Simulation summary

According to r2SCAN with HSE06 band edges, Nb on the W site in Ag2W2O7 (space group P-1) (site 2i at 0.23 0.79 0.05, in equilibrium with the phases into which the crystal would decompose) (remark: further charges may be stable) has a formation energy (E_F = E_g/2) of 0.35 eV.
At the r2SCAN + spin-orbit coupling level, Co2RhIrSe8 (space group P2/m) shows an orbital moment μ_L of Rh for b-axis magnetisation of 0.013 Bohr magnetons, an orbital moment μ_L of Ir for b-axis magnetisation of 0.008 Bohr magnetons, a Co orbital moment for magnetization along [−0.26 0 1] of 0.074 Bohr magnetons, a Rh orbital moment for magnetization along [−0.26 0 1] of 0.012 Bohr magnetons and an Ir orbital moment for magnetization along [−0.26 0 1] of 0.018 Bohr magnetons.
According to r2SCAN, CuInO(PO4) (space group Pnma) (at 600 K) has a 50% quantile of the κ_L-weighted phonon frequency distribution for a 100 nm grain size of 66 cm⁻¹.
According to r2SCAN + spin-orbit coupling, K2CuVS4 (space group Fddd) (remark: The undoped crystal's own electrons and holes change the coefficient by 10 μV/K or more up to 10¹⁸ per cm³ at 900 K, and the second set's often at heavier doping and lower temperature too. Those values hang on the gap, and on giving electrons and holes the same relaxation time. r2SCAN usually makes a gap too narrow. HSE06 gives these bands a gap of 2.29 eV) has an intrinsic carrier density at 600 K of 6.6e+14 per cm³.
At the r2SCAN + spin-orbit coupling level, MnRh2Cu (space group P4/mmm) shows a MAE/V of -0.75 MJ/m³ and a magnetocrystalline anisotropy energy of -0.25 meV per magnetic atom.
At the r2SCAN level, Sr2Pd4PtSn3 (space group P-4m2) shows a V_zz(Pt) of -1.64 ×10²¹ V/m² and an EFG asymmetry parameter η at the Pt site of 0.00.
According to r2SCAN, LuP3O9 (space group Cc) (at 300 K) has a phononic part of the thermal conductivity for heat flow along the crystallographic a axis of 1.3 W/m-K, a lattice thermal conductivity along the b axis of 1.1 W/m-K and a lattice thermal conductivity along [001] of 1.4 W/m-K.
At the r2SCAN level, RbLiOs2O8 (space group C2/m) shows an EFG asymmetry parameter η at the Li site of 0.09.